DFT results

| Compound | Space group | Case | Method | Remark | Result |
|---|---|---|---|---|---|
| quartz (SiO2) | P3221 | aluminum–hydrogen complex (Al_Si–H_i), charge +1, spin 1/2, about C1 symmetry, nucleus: O with 2 Si at 1.60 to 1.63 Å, 2.54 Å from the atom with the most spin | hybrid DFT (HSE06) | HSE06, which gave the structure, may spread the hole too far | ¹⁷O A_iso -12.7 MHz; anisotropic part b of the ¹⁷O hyperfine interaction (A∥ = a_iso + 2b) -15.6 MHz; ¹⁷O quadrupole coupling constant -4.77 MHz; EFG asymmetry parameter η 0.40; atomic spin population (Voronoi partitioning) 0.087 electrons; Ns↑ − Ns↓ in the atom's PAW sphere 0.002 electrons |
| amorphous In-Ga-Zn-O (In:Ga:Zn = 10:1:1) | - | In atom (bonded to 5 O; 3.65 Å from the defect) at an O vacancy (charge 0; the missing O was bonded to 3 In; nearest metals In at 1.8 Å, In at 2.3 Å, In at 2.3 Å, In at 3.1 Å and In at 3.6 Å) | DFT (r2SCAN) | such values missed their lab check, which had only other elements; a learned potential made the glass; it may ionize in a larger cell | nuclear quadrupole interaction constant C_Q(¹¹⁵In) -127 MHz; EFG asymmetry parameter η 0.10 |
| Ir(111), with a quarter layer of O in fcc hollows (2×2) | - | F atom (bonded to Ir of the surface; F-surface Ir 1.94 Å) of reacted NF3 (split into NO (with O from the slab, with no bond to the surface) and 3 × F (on Ir)), coverage 0.98 per nm² | r2SCAN+rVV10 | other products may be lower | height h above the top non-H atom of the adsorbate-free slab 0.7 angstrom |
| gaseous NiCp2⁺ | - | doublet, cation of: bis(cyclopentadienyl)nickel | ωB97X-D3(BJ) | a structure keeps a stray imaginary mode | Hirshfeld charge q(Ni) 0.24 e; Hirshfeld charge of each Cp ring 0.38 e; net Hirshfeld spin population at the Ni site 0.65; Hirshfeld spin population on each cyclopentadienyl ligand 0.17 |
| a Si dangling bond (backed by two Si and one Ge) near the interface of HfO2/SiO2 on Si0.75Ge0.25(001) strained to Si | - | 0.4 Å into the Si0.75Ge0.25 from interface 1, the upper (001) face of Si0.75Ge0.25 against SiO2, total charge +1, reaction: Si-H + H on an anion → bare Si + H2 | r2SCAN + harmonic transition-state theory | one path at one site in one model; only H's modes are counted; no tunnelling; the same calculation in HSE06 missed its lab check | kinetic isotope effect on the reverse rate constant, kH/kD, at 125 °C 2.3; kinetic isotope effect on the reverse rate constant, kH/kD, at 400 °C 2.2 |
| F-containing a-HfO2 with 0.8 HF/nm² adsorbed (rearranged structure) | - | removal of one surface atom as HfF4(g), simulation cell with a 1.20 nm² cross-section parallel to the surface | r2SCAN+rVV10 | not checked against measurements; an upper bound; one patch of a glass that a learned potential made | energy required for removal at the least strongly held site found, any ligands being taken from the surface 4.97 eV |
| VSi2 | P6222 | free-standing 0.74 nm thick (10-10) film, 11 atomic layers, both faces Si-terminated and cut 0.64 Å above the next Si layer, 300 K, current along [0001] | RPBE on rescaled r2SCAN geometries | not checked against measurements | ballistic conductance per unit width 4.11 G₀/nm; ballistic conductance per unit area 0.424 ×10¹⁵ S/m²; ballistic conductance per area normalized to the bulk value 1.03; CRTA conductivity divided by the bulk value at identical τ 0.641 |
| an N dangling bond (backed by three Ga) near the interface of Al2O3 on GaN(0001) | - | 1.1 Å into the GaN from interface 2, the N face, (000-1), of GaN against Al2O3, total charge 0, reaction: N• + H2 → N-H + H | DFT (r2SCAN) | one path at one site in one model; the start was held apart, and is no minimum; the released atom ends up bonded, not free; a doubtful saddle; no saddle lies above both ends; only H's modes are counted; not checked against measurements | zero-point vibrational energy (ZPVE) correction to the forward barrier height, with H 0.000 eV; ZPE correction to the forward barrier (D) 0.000 eV; ZPVE correction to the reverse reaction barrier with H -0.038 eV; ZPE(transition state) − ZPE(final state) for deuterium -0.027 eV; zero-point energy correction to the reaction energy, with hydrogen 0.038 eV; ZPE correction to ΔE_rxn with D in place of H 0.027 eV |
| clean molybdenum (110) surface | - | reaction MeSH → CH3S* + H* (MeSH = methanethiol), surface cell area 1.12 nm², p = 10 Pa | transition-state theory on r2SCAN+rVV10 | this method missed its lab check on sticking probabilities; an upper limit; no saddle was found | log10 of the reactive sticking coefficient at 250 °C 0.0 |
| Cu(111) slab with a SiCl adsorbate layer | - | 0.9 nm² of surface per periodic cell | optB88-vdW//rev-vdW-DF2 | lies above a mixture of thinner and denser layers in rev-vdW-DF2 | average formation energy ΔE_form per adsorbed species at 2.2 adsorbates/nm², with gaseous SiH4, HCl and H2 as references -1.09 eV |
| low-density amorphous InGaZnO4 (5.24 g/cm³) | - | Ga atom (bonded to 4 O at 1.83 to 1.91 Å) (the lower in coupling of 2 such), defect-free quenched configuration #7 | LAK on r2SCAN geometries | such values missed their lab check; a learned potential made the glass | ⁷¹Ga quadrupolar coupling constant C_Q -15.5 MHz |
| gas-phase reaction Cu4Cl4 → 4 CuCl | - | - | ωB97M-V//PBE0-D3(BJ) in PySCF | not checked against measurements | dissociation enthalpy ΔH_diss at 298 K 709.0 kJ/mol |
| SiH2(NHtBu)2 adsorbed on β-Si3N4(0001) with 6.0 NH2 and 6.0 NH per nm² | - | coverage 0.67 per nm², intact | r2SCAN+rVV10 | - | deformation energy of the surface 0.12 eV; adsorbate contribution to the deformation energy 0.13 eV; adsorbate-surface interaction energy relative to the deformed fragments -0.96 eV; nonlocal dispersion contribution to the adsorption energy -0.50 eV |
| c-Si | - | sulfur–tin complex (S_Si–Sn_Si), total magnetization (μB): 1 for q = +1, 0 for q = 0 | hybrid DFT (HSE06) | - | configuration-coordinate difference ΔQ between the q = +1 and q = 0 equilibrium geometries 0.39 amu^½ Å; max. atomic displacement, +1/0 0.02 angstrom |
| the gas-phase reaction ReCp(vtms)(CO)2 → ReCp(CO)2 + SiMe3(vinyl) | - | vtms: vinyltrimethylsilane | PBE0-D3(BJ) | not checked against measurements | ΔH_diss(298 K) of the bond 231.3 kJ/mol; ΔS_rxn at 298 K and 1 bar 199 J/(mol K) |
| gaseous CrO2F⁻ | - | triplet, anion of: fluorodioxochromium | r2SCAN-D4//ωB97X-D3(BJ) | the singlet is spin-contaminated, so the true gap may differ much | ΔE_elec(singlet − triplet) 0.19 eV |
| iridium cluster containing 6 atoms, supported on titanium(0001) | - | lowest-energy structure lying parallel to the surface | DFT (PBEsol) | the program warned about an electronic state; the slab's magnetism may be an artefact | minimum Ir-Ir interatomic distance in the cluster 2.61 angstrom; shortest bond length to surface Ti 2.30 angstrom; total Hirshfeld spin moment of the cluster 0.0 μ_B; E_adh, frozen free-cluster reference (positive = bound) 38.78 eV |
| Al3Ti | I4/mmm | randomly distributed O interstitials, 3.1 point defects per 100 sites of the D0₂₂ lattice | r2SCAN on PBEsol geometries | - | approximate Ti share of the projected DOS at the Fermi level 86 %; approximate Al share of the projected DOS at the Fermi level 12 %; approximate O share of the projected DOS at the Fermi level 2 % |
| deprotonation of [Co(C2O4)(H2O)4] to [Co(C2O4)(OH)(H2O)3]⁻ and H⁺ in aqueous solution | - | ligand, in any protonation state: oxalate | ωB97M-V/SMD//B3LYP-D4 with no outer waters and a literature proton hydration energy | this method missed its lab check; the method's mean absolute error on like measurements is 4.1 log units | acid dissociation constant (pKa) at 25 °C 10.4; ΔG° of reaction at 25 °C 59.5 kJ/mol |
| fragmentation of gaseous In(OSiH3) into In⁻ and SiH3O upon electron attachment | - | - | CCSD(T)//ωB97X-D3(BJ) | not checked against measurements; an atom's spin-orbit lowering may be too small | 0 K thermochemical limit for the reaction 4.21 eV |
| surface reaction TiI4* + AlH2* → AlH2I* + TiI3* on the Al-terminated γ-TiAl(110) surface | - | - | harmonic transition-state theory on r2SCAN+rVV10//rev-vdW-DF2 | the same calculation in rev-vdW-DF2 missed its lab check on barriers; the energy of spin polarization is rev-vdW-DF2's; an adsorbed state has a lower form, perhaps behind a barrier; the path may rise further; only an estimate, as no saddle converged; the slab's lower magnetic state isn't used | log10 of the site-normalized forward rate constant in s⁻¹ at unit coverages, 200 °C 12.4; log10 of the site-normalized forward rate constant in s⁻¹ at unit coverages, 300 °C 12.3; log10 of the site-normalized forward rate constant in s⁻¹ at unit coverages, 400 °C 12.3 |
| gaseous PF2Br | - | name: bromodifluorophosphine | ωB97M-V//ωB97X-D3(BJ) | - | change in cation energy upon geometry optimization from the neutral structure -0.51 eV |
| LuCoGa5 | P4/mmm | cell and coordinates from the r²SCAN meta-GGA | r2SCAN + Boltzmann transport with a constant relaxation time | this method missed its lab check on Hall coefficients for a constant mean free path; the mean Hall coefficient's sign depends on the scattering that is assumed | ordinary RH at 295 K (H ∥ a, low-field limit, negative if electron-like) 0.894 ×10⁻¹⁰ m³/C; ordinary part of the weak-field Hall coefficient at 295 K for H//c (RH < 0 if electron-like) -2.74 ×10⁻¹⁰ m³/C; ordinary ⟨RH⟩ (295 K, B → 0, orientation average) -0.316 ×10⁻¹⁰ m³/C |
| the aqueous reaction HF + Nb(O)(OH)2(ONb(O)(OH)2) → Nb(O)F(OH)2 + Nb(O)(OH)3 | - | undissociated molecules at 1 mol/L in pure water, no explicit solvent | LC-ωPBE-D3(BJ)/SMD//B3LYP-D4 | checked against only a few measurements; the continuum hydrates HF too weakly | ΔG_rxn at 25 °C -31.7 kJ/mol |
| cyclo[CH(SiCl)CHCHCHCH] adsorbed on Mo/Si-terminated tetragonal MoSi2(110) | - | - | rev-vdW-DF2 | - | r_max(C–C), adsorbate-internal bonds 1.54 angstrom |
| gas-phase dissociative electron attachment e⁻ + SiH2(NEt2) → SiH2⁻ + NEt2 | - | - | ωB97M-V//ωB97X-D3(BJ) | not checked against measurements | 0 K thermochemical limit for the reaction 1.83 eV |
| EtCOOH adsorbed on Si0.5Ge0.5(100)-(2×1), with one H on each dimer atom | - | coverage 0.82 per nm², reacted: C3H7O2 (with H from the surface, on Si) | RPBE-D3//r2SCAN+rVV10 | not checked against measurements; one random arrangement of the alloy; other products may be lower | reactive adsorption energy from the gas (negative if exothermic) -0.85 eV |
| amorphous ternary oxide containing indium and zinc in a mole ratio of 1 to 3 | - | O atom (neighbours Zn at 1.94 Å (which has 4 O), Zn at 1.97 Å (4 O), In at 2.29 Å (5 O), In at 2.47 Å (6 O); 1.57 Å from the defect) at an O vacancy holding one H (charge -1; as H on metal; the missing O was bonded to 2 In and 2 Zn; nearest metals Zn at 1.8 Å, In at 2.0 Å, In at 2.3 Å, Zn at 2.4 Å and Zn at 3.3 Å) | LAK on r2SCAN geometries | such values missed their lab check; a learned potential made the glass; it may ionize in a larger cell; metals trap two of the electrons, and in HSE06 such forms are almost never as stable as charge +1 | C_Q(¹⁷O) 1.65 MHz; EFG asymmetry parameter η 0.74 |
| Ni2VGa | Fm-3m | cell and coordinates from the r²SCAN meta-GGA | HSE06 + Boltzmann transport with a constant mean free path | the same calculation in r2SCAN missed its lab check; the lattice has imaginary phonons at 295 K in one or more functionals | Hall carrier concentration nH at 295 K (from the magnitude of the mean RH) 2.26 ×10²² cm⁻³; Hall mobility per nm of mean free path at 295 K 2.41 cm2/V·s |
| F⁺ fragment ion production via e⁻ + IrOF → IrO + F⁺ + 2e⁻ in the gas phase | - | - | CCSD(T)//ωB97X-D3(BJ) | not checked against measurements; some of this molecule's thresholds have a large triples correction; a ground state's spin is unsure | 0 K thermochemical limit for the reaction 22.84 eV |
| MoPt | Pmma | - | r2SCAN + Boltzmann transport | this method missed its lab check | phonon-limited electrical resistivity along a at 673 K 37.1 μΩ cm; phonon-limited electrical resistivity along b at 673 K 32.1 μΩ cm; ρph along the c axis at 673 K 69.3 μΩ cm; orientationally averaged phonon-limited resistivity at 673 K 41.3 μΩ cm |
| clean TiN(100) | - | bis(ethylbenzene)molybdenum adsorbed on a full inhibitor layer of 3-hexyne (bound by hexyne → C6H9* + ½ H2; 2.8 per nm²), less one molecule per cell,, cell footprint 1.78 nm² | transition-state theory on rev-vdW-DF2//r2SCAN+rVV10 | not checked against measurements; a structure isn't fully relaxed; with estimated vibrations | Arrhenius activation energy of molecular desorption at 250 °C 0.74 eV; decadic logarithm of the molecular desorption rate constant in s⁻¹ at 150 °C 9.7; decadic logarithm of the molecular desorption rate constant in s⁻¹ at 250 °C 11.4; decadic logarithm of the molecular desorption rate constant in s⁻¹ at 350 °C 12.5 |